Simulation summary

1. Br2CNb2 [R-3m]: r2SCAN+rVV10 density ρ 6.35 g cm⁻³, formation energy ΔEcp relative to the most competing phases -1 meV/atom, cohesive energy 5.78 eV/atom, DOS at EF 0.21 per eV per atom
2. Ca2H3NO6 [P-62m]: r2SCAN meta-GGA magnetic moment 0.00 μB per atom
3. B4NbTa2Ti [Pmm2]: DFT (PBEsol) electrical resistivity at 300 K 12.4 uOhm cm
4. N3TaTh [Pm-3m]: r2SCAN, of the electrons alone, at long wavelengths optical index n 4.070, refractive index anisotropy (Δn) 0.000
5. KLaTe2 [R-3m]: r2SCAN, of the electrons alone, at long wavelengths optical index n 2.359, refractive index anisotropy (Δn) 0.351
6. ThPtGe [P63mc]: r2SCAN meta-GGA volume per atom 21.9 Å³ per atom
7. I4In2Sn [Cmmm]: r2SCAN+rVV10 calculated electronic band gap 1.00 eV
8. B2RuTc4 [C2/c]: r2SCAN meta-GGA magnetic moment 0.00 μB per atom
9. aluminum orthovanadate (AlVO4) [Imma]: r2SCAN meta-GGA formation energy -2.80 eV/atom
10. AgI2 [R-3m]: r2SCAN+rVV10 formation energy -0.10 eV/atom
11. Sb4Te3 [R-3m]: HSE06 with spin-orbit coupling signed inversion gap at the HSE06 level (positive if normal, negative if inverted) -1.12 eV
12. cubic strontium zirconium oxide: r2SCAN meta-GGA magnetic moment 0.00 μB per atom